DFT results

MgZn<sub>3</sub>O<sub>4</sub> (Cm) by DFT-HSE06 -> heavier of the HSE06 electron and hole DOS masses 2.72 m0